- the reaction TiCpCl3* → TiCpCl2* + Cl* on Si-terminated C54-TiSi2(111) precovered with 17.6 Ti per nm², 1.36 nm² cell: rev-vdW-DF2 length of the breaking Ti-Cl bond in the transition state 3.48 Å, ν_imag of the transition state (magnitude, slab frozen) 19 cm-1, net Bader charge of the adsorbate at the transition state -2.11 e, ΔZPE‡ (forward) -0.04 eV